Compound  Space group  Theory  Optical reflectivity R at 450 nm [%]  Optical reflectivity R at 550 nm [%]  Optical reflectivity R at 633 nm [%]  Optical reflectivity R at 650 nm [%]
AgSb4  #14  r²SCAN+rVV10  51  51  49  49
ScCuZnIn  F-43m  r2SCAN  49  56  58  56
Mg6IrBi2  #71  r²SCAN+rVV10  52  40  30  29
Sc2InAlC  #123  r2SCAN  49  50  52  52
Y2IrPd3Ge4  #99  r2SCAN  37  45  59  60
Mg4In10Ga  #87  r2SCAN  77  81  83  83
Pt9ZnSb2  #123  r2SCAN  61  63  59  59
Ti3GaC  #47  r2SCAN  48  50  52  52
PdAu2  C2/m  r2SCAN  52  56  60  60
Fr5Pt3N3  P-62m  r²SCAN+rVV10  33  35  35  35
HfTiRu2  P4/mmm  r2SCAN  55  56  56  56
Ti2NbC  #166  r2SCAN  45  46  50  52